DFT results

Within DFT (r2SCAN), PdPtCuAg [R3m] is found to have a worst-axis ρ0λ of 15.8 ×10⁻¹⁶ Ω m².

Within DFT (r2SCAN), Li4SrSb2 [R-3m] is found to have a calculated VBM–CBM gap of 1.05 eV.